Computed values

With r²SCAN+rVV10, we obtain for the (100) surface of Ni2GeSi (P21) (14.0 Å film) a density of states within about 0.2 eV of the Fermi level of 0.385 states/eV per atom. Calculations on the (11-20) surface of BaPtSb (P-6m2) (11.3 Å film) with DFT (PBE) yield a density of states within about 0.2 eV of the Fermi level of 0.630 states/eV per atom. With DFT (PBEsol), we obtain for the (110) surface of B2 CoFe (Pm-3m) (6.0 Å film) a density of states within about 0.2 eV of the Fermi level of 0.829 states/eV per atom, a spin polarisation near the Fermi level of -55.05 % and a largest spin moment on one atom of 2.806 μB. Calculations on the (010) surface of ScVB2 (P21/m) (4.6 Å film) with DFT (PBEsol) yield a density of states within about 0.2 eV of the Fermi level of 0.626 states/eV per atom. Calculations on VSe₂ (P3̄m1, trigonal) with vdW-DF-cx (remark: not the ground state) yield a density of states within about 0.2 eV of the Fermi level of 0.648 states/eV per atom, a mean Fermi velocity of 3.247 10⁵ m/s, a spin polarisation near the Fermi level of -1.08 % and a largest spin moment on one atom of 0.544 μB. With BLYP, we obtain for gamma-TiCu (P4/nmm, tetragonal) a density of states within about 0.2 eV of the Fermi level of 0.633 states/eV per atom and a mean Fermi velocity of 3.820 10⁵ m/s. Calculations on 2H-TaS₂ with WC yield a density of states within about 0.2 eV of the Fermi level of 0.738 states/eV per atom. Calculations on a (100)-oriented ordered Ta₀.₅Nb₀.₅ surface (P2₁/m, monoclinic) (8.4 Å thick film) with DFT (PBEsol) yield a density of states within about 0.2 eV of the Fermi level of 1.258 states/eV per atom.